Calculated properties

GGA-PBEsol gives the Pb_Al defect (next to 4 Pt) in Pt3CuAl8 (space group Cmmm, No. 65) (substitution level 1/16) a lattice constant a of 8.377 Å, a lattice constant b of 11.84 Å, a lattice constant c of 4.188 Å, a mean distance from the doped site to its 4 nearest neighbours of 2.666 Å and a change in volume per atom of 2.848 %.

GGA-PBE predicts that RuGe (space group Pm-3m, No. 221) has a volume of 14 Å³/atom.

GGA-PBEsol predicts that the (11-20) SrCdF4 surface (space group R-3m, No. 166) (t_film = 4.0 Å) has an ionization energy of 7.2 eV.

GGA-PBE predicts that the C_N defect (site 2 of 6) in In2Ga3AlN6 (space group P3m1, No. 156) (substitution level 1/18) has a calculated widest gap near the Fermi level of 0.486 eV and a calculated gap between filled and empty levels of 0.000 eV.